Calculated properties

β-Ga2O3 (C2/m), Cd on Ga's site, octahedral Ga site, charge -1
functional: PBEsol
on-site force constant of Cd (softest direction): 8.6 eV/Å²
on-site force constant of Cd (intermediate direction): 14.8 eV/Å²
on-site force constant of Cd (stiffest direction): 16.4 eV/Å²

Nb (#229), self-supporting film (orientation (110), thickness 1.17 nm), thickness: 5 atomic layers, top-side adsorbate: ordered N at 6.4 atoms/nm², temperature: 300 K, transport direction: [1-1-1]
functional: PBEsol on rescaled r²SCAN geometries
remark: not checked against measurements; functionals differ widely on its moments
ballistic conductance per width: 15.8 G₀/nm
ballistic conductance per cross-sectional area: 1.06 ×10¹⁵ S/m²
ratio to the bulk's ballistic conductance per area: 0.551
ratio to the bulk's conductivity (at the same constant relaxation time): 0.354
ratio to the clean film's ballistic conductance (along the same crystal direction): 0.762

diamond cubic Si, Bi_{Si}-F_{i} complex, lowest-energy structure taken separately for each charge
functional: HSE06
remark: the pair may not be bound
relaxation volume (charge +2, Fermi level at the valence band top): 29.1 Å³
relaxation volume (charge +2, Fermi level at the conduction band bottom): 23.4 Å³
slope of the formation energy with tensile biaxial strain in the (001) plane (charge +2, Fermi level at the valence band top, minimum over orientations): -228 meV/%
slope of the formation energy with tensile biaxial strain in the (001) plane (charge +2, Fermi level at the valence band top, maximum over orientations): -217 meV/%
slope of the formation energy with tensile strain under uniaxial stress along [110] (charge +2, Fermi level at the valence band top, minimum over orientations): -150 meV/%
slope of the formation energy with tensile strain under uniaxial stress along [110] (charge +2, Fermi level at the valence band top, maximum over orientations): -62 meV/%

amorphous In-Ga-Zn-O (In:Ga:Zn = 1:4:1), O atom (of those within 4 Å) whose 1s level changes most at interstitial H (charge -1)
functional: HSE06 on r²SCAN geometries
remark: such values missed their lab check; a learned potential made the glass; some sites include a lasting rearrangement of the glass; most sites probably have a lower form
size of the quadrupole coupling C_Q of ¹⁷O (mean over the 3 sites where it's bonded to 2 In and 1 Ga): 5.71 MHz
size of the quadrupole coupling C_Q of ¹⁷O (mean over the 4 sites where it's bonded to 1 In and 2 Ga): 4.44 MHz
size of the quadrupole coupling C_Q of ¹⁷O (mean over the 4 sites where it's bonded to 1 In, 2 Ga and 1 Zn): 2.85 MHz

reactant complex of the gas-phase oxidative addition MoHCp(CO)2 + SiH2Cl2 → MoH2(SiHCl2)Cp(CO)2, in the singlet electronic state
functional: r²SCAN-D4//ωB97X-D3(BJ)
remark: not checked against measurements
enthalpy at 298 K relative to the separated reactants: -74.7 kJ/mol

W at the Σ3(112)[1-10] symmetric tilt GB in fcc Ir, on Ir sites, solute coverage 2.76 atoms/nm²
functional: r2SCAN
remark: the solute's site lies off the boundary plane
shortest W-Ir distance: 2.64 Å
Bader charge of the W solute: 1.35 e
expansion normal to the boundary, relative to the clean one: 0.01 Å

the aqueous cleavage of the Si-O bond of SiF3-OGe(OH)3 (a cluster model of SiGe's oxide) by water (helped by H3PO4), 3 further explicit waters, etchant at 1 mol/L, associative path
functional: r²SCAN-D4/SMD//B3LYP-D4
remark: this method missed its lab check
Gibbs energy of the reactant complex relative to the separated reactants (25 °C): 12.1 kJ/mol

tetragonal SrTiO3(001) (clean, TiO2-terminated), etch step ClF3(g) → Cl (on 2 O) + 3 F (each on 1 Ti) (ClF3 breaking its Cl-F bond), simulation cell with a 1.21 nm² cross-section parallel to the surface
functional: r²SCAN+rVV10
remark: not checked against measurements; a lower path may exist
activation barrier (from the adsorbed state): 0.12 eV
transition-state energy (relative to the separated reactants): -2.25 eV
reverse barrier: 3.29 eV

Al grain-boundary diffusion in the (11-24)[1-100] symmetric tilt GB of HCP Ru
functional: PBEsol
remark: the same calculation in r2SCAN missed its lab check
activation energy including any defect formation (along [1-100]): 2.88 eV
activation energy including any defect formation (along [22-4-3]): 2.52 eV
activation energy in the easiest direction minus the bulk's: -2.52 eV
activation energy in the easiest direction minus the bulk's, plus the segregation energy: -3.12 eV

Ga-Zn-O in the amorphous phase (Ga:Zn at. ratio 5:1), O atom (bonded to 3 Ga; 2.70 Å from the defect) at interstitial H (charge -1; as a hydroxyl; nearest metals Ga at 2.3 Å, Ga at 2.4 Å, Ga at 2.6 Å, Zn at 2.7 Å and Ga at 3.1 Å)
functional: HSE06 on r²SCAN geometries
remark: such values missed their lab check; a learned potential made the glass; metals trap two of the electrons
quadrupole coupling C_Q of ¹⁷O: 6.59 MHz

N(CH3)2 on the (111) surface of platinum
functional: r²SCAN+rVV10//rev-vdW-DF2
remark: the same calculation in rev-vdW-DF2 missed its lab check
formation energy (against CH4(g), NH3(g) and H2(g)): 1.51 eV

CuAu-I ordered In0.5Ga0.5As (#115), Si_{Ga}-V_{In} complex, In and Ga in alternate (001) planes (the real alloy is mostly random), charge 0, C1 symmetry, local vibrational mode: the 2nd highest of 3
functional: HSE06 at r²SCAN's lattice
harmonic wavenumber (64-site cell, one k-point): 351 cm-1

aqueous [Sn(C6H4O2)(OH)3(H2O)]⁻, octahedral, singlet, ligand bound by 2 phenolic O; ligand, in any protonation state: catecholate
functional: B3LYP-D4/C-PCM with no outer waters
shortest bond length from Sn to the ligand's phenolic O: 2.090 Å
longest bond length from Sn to the ligand's phenolic O: 2.096 Å
shortest bond length from Sn to hydroxide: 2.028 Å
longest bond length from Sn to hydroxide: 2.043 Å
bond length from Sn to water: 2.403 Å

sinoite (Si2N2O), Ni_{Si} center, N↑ − N↓ equivalent to 5 μB at q = +1 and 4 μB at q = 0
functional: DD-r²SCAN
remark: the spin is unsure
mass-weighted displacement ΔQ between the charge states (+1/0): 1.67 amu^½ Å
largest displacement of an atom between the charge states (+1/0): 0.13 Å

hydroxylated (1-102) surface of α-Al2O3 with OH coverages of 4.1 nm⁻² (terminal) and 4.1 nm⁻² (bridging), O atom (in C5H7O2; bonded to C, and to Al of the surface; accepting an H bond from O; O-C 1.28 Å, O-surface Al 1.99 Å) of reacted acetylacetone (enol) (split into C5H7O2 (on Al) and H (on O)), θ = 0.82 nm⁻²
functional: r²SCAN ΔSCF on r²SCAN+rVV10 geometries
remark: other products may be lower
core-level O 1s binding energy (from the vacuum level of the adsorbate-free surface, calibrated to one measured line): 537.31 eV
core-level O 1s binding-energy shift (relative to the substrate's own line): 1.49 eV
initial-state part of the O 1s shift (relative to the substrate's own line): 1.65 eV
final-state (screening) part of the O 1s shift (relative to the substrate's own line): -0.16 eV

shorted metal-ferroelectric-metal structure of Pca2_1 ZrO2(001) with Mo(110) as top and bottom electrodes, t = 10 cation planes, Mo (bcc) strained to film, abrupt, single-domain, P relative to Fm-3m fluorite
functional: LDA on r²SCAN+rVV10 geometries
remark: the same calculation in HSE06 missed its lab check
electron barrier (interface that the polarization points away from): 1.16 eV
electron barrier (interface that the polarization points toward): 1.13 eV
hole barrier (interface that the polarization points away from): 2.64 eV
hole barrier (interface that the polarization points toward): 2.67 eV

Si dangling bond backed by two Si and one Ge near the SiO2/Si0.5Ge0.5(001) interface, with the Si0.5Ge0.5 strained to Si, 0.8 Å into the Si0.5Ge0.5 from interface 2, total charge 0, reaction: Si• + HCl → Si-Cl + H
functional: r2SCAN
remark: one path at one site in one model; a route with other bond changes is lower; the released atom ends up bonded, not free; more than one step, with one saddle converged; not checked against measurements
energy of the transition state relative to the neutral dangling bond alone and HCl in the gas: 1.58 eV

a single Cr adatom on Cu(100)
functional: r²SCAN+rVV10
distance to the nearest Cu atom (at the easiest hop's saddle): 2.45 Å
height above the clean surface's outermost atom (at the easiest hop's saddle): 2.00 Å
Bader charge (at the easiest hop's saddle): 0.46 e
magnitude of its Hirshfeld spin moment (at the easiest hop's saddle): 4.72 μB

hydroxylated monoclinic ZrO2(001), with 7.5 bridging OH per nm², reaction O-H* + ZnEt2 → O-ZnEt* + C2H6 (first ligand exchange), 1.07 nm² cell
functional: rev-vdW-DF2//r²SCAN+rVV10
remark: r2SCAN+rVV10 missed its lab check on barriers
activation barrier (from the adsorbed state): 0.52 eV
transition-state energy (relative to the separated reactants): -0.31 eV
reverse barrier (from the adsorbed products): 1.65 eV
overall barrier (largest rise from any state to a later one, desorption included): 0.52 eV

MgO (#225), B_{Mg}-V_{O} complex, charge +2, Cs symmetry, local vibrational mode: the highest of 4
functional: PBEsol at r²SCAN's lattice
remark: its lab check passed, but had no case like this
harmonic wavenumber: 1140 cm-1

V2AlC (#194), W_{i} center
functional: optB86b-vdW on r²SCAN geometries
remark: not checked against measurements; it pushes an atom of Al off its site
solution energy (against bulk W): 4.54 eV

N on O's site with added H near the interface of amorphous Al2O3 on ZnO(11-20), 2.3 Å into the ZnO from interface 1
functional: HSE06
remark: one site in one model; the passivant doesn't stay bonded at the defect
net spin moment (charge state +4): 2 μB
largest Hirshfeld spin of one atom, on N (charge state +4): 1.12 μB

gaseous PO2Cl, name: chlorodioxophosphorus
functional: binary-encounter-Bethe (BEB) theory on G0W0 levels//ωB97X-D3(BJ)
remark: this method missed its lab check
peak total electron-impact ionization cross section: 8.38 Å²

hafnon (HfSiO4), F_{O}-La_{Hf} complex, charge 0, Cs symmetry, local vibrational mode: the only one, mainly a stretch of Si-F, in a phonon gap
functional: RPBE at r²SCAN's lattice
remark: its lab check passed, but had no case like this
harmonic wavenumber: 772 cm-1

beta-Si3N4, B_{Si}-C_{N} complex, at the N site with 3 Si neighbors (average distance 1.73 Å), spin moment 0 μB in the +2 charge state and 1 μB in the +1 charge state
functional: HISS
remark: such values missed their lab check
emission width at 0 K (electron capture at charge +2): 0.61 eV

amorphous InGaZnO4 of low density (5.24 g/cm³), H on metal at an O vacancy holding two H (charge 0)
functional: HSE06 on r²SCAN geometries
remark: such values missed their lab check, which had only other elements; a learned potential made the glass; some sites include a lasting rearrangement of the glass
size of the quadrupole coupling C_Q of ²H (mean over 18 sites): 0.067 MHz
size of the quadrupole coupling C_Q of ²H (lowest of 18 sites): 0.033 MHz
size of the quadrupole coupling C_Q of ²H (highest of 18 sites): 0.087 MHz
scatter (1σ) of the size of the quadrupole coupling C_Q of ²H (over 18 sites): 0.013 MHz
size of the quadrupole coupling C_Q of ²H (mean over the 5 sites where it's bonded to 1 Ga and 1 Zn): 0.075 MHz
size of the quadrupole coupling C_Q of ²H (mean over the 3 sites where it's bonded to 1 In and 1 Zn): 0.068 MHz

Si–Si scission by aqueous HF/H3O⁺ in SiH2F-SiH3 (Si cluster model), associative reaction path, 1 M etchant as a preformed complex, 3 added explicit waters
functional: ωB97M-V/C-PCM//B3LYP-D4
remark: this method missed its lab check
Gibbs energy of the reactant complex relative to the separated reactants (25 °C): 38.2 kJ/mol
Gibbs energy of the intermediate relative to the separated reactants (adduct, 25 °C): 63.1 kJ/mol
Gibbs energy of the second transition state relative to the separated reactants (Si-Si breaks and H transfer, 25 °C): 146.5 kJ/mol
Gibbs energy of the product complex relative to the separated reactants (25 °C): -95.3 kJ/mol

Ni interstitial in a-Si4O5N2, averaged over the lowest-energy site in each cell
functional: PBEsol on r²SCAN geometries
remark: not checked against measurements; a learned potential made the glass
transition level above valence band (+2/+1): 0.02 eV
transition level above valence band (+1/0): 1.13 eV
transition level above valence band (0/-1): 2.90 eV

the gas-phase protolysis HfI4 + HCOOH → Hf(HCOO)I3 + HI
functional: PBE0-D3(BJ)//ωB97X-D3(BJ)
remark: the same calculation in ωB97M-V missed its lab check on transition metals' reaction enthalpies
reaction enthalpy at 298 K: -2.0 kJ/mol

rearranged, fluorinated (10-10) surface of wurtzite ZnO with fluorine on it, after exchange of 4.5 oxygen atoms per square nanometer for 2 F each, reaction O(surface) + 2 HF(g) → 2 F(surface) + H2O(g), simulation cell with a 1.34 nm² cross-section parallel to the surface
functional: r²SCAN+rVV10
remark: not checked against measurements; a rebuilt layer, which a real surface needn't reach
mean reaction energy (from zero up to this coverage): -1.30 eV

Hf (P63/mmc), in tension along [10-10], other stresses relaxed
functional: r2SCAN
volume change (at 1% tensile strain): 0.5 %
volume change (at 2.5% tensile strain): 1.2 %
volume change (at 5% tensile strain): 2.2 %

As dangling bond (backed by two Ga and one As) with S in place of the As near the interface of Al2O3 on As-terminated GaAs(001), 1.2 Å from interface 2 on the GaAs side, bottom As-terminated GaAs(001) surface in contact with Al2O3
functional: r2SCAN
remark: one site in one model; the same calculation in HSE06 missed its lab check
transition level above valence band of GaAs (0/-1): 0.56 eV
transition level above valence band of GaAs (-1/-2): 0.72 eV